{"formula": "low-density amorphous InGaZnO4 (5.24 g/cm³)", "case": "In atom (bonded to 6 O; 3.36 Å from the defect) (the lower in coupling of 2 such) at an O vacancy holding two H (charge 0; as two H on metals; the missing O was bonded to 2 Ga and 1 Zn; nearest metals Ga at 1.9 Å, Zn at 2.1 Å, Ga at 2.2 Å, In at 3.4 Å and Ga at 3.7 Å)", "xc": "LAK on r2SCAN geometries", "remark": "such values missed their lab check, which had only other elements; a learned potential made the glass", "nuclear quadrupole interaction constant C_Q(¹¹⁵In) [MHz]": -273}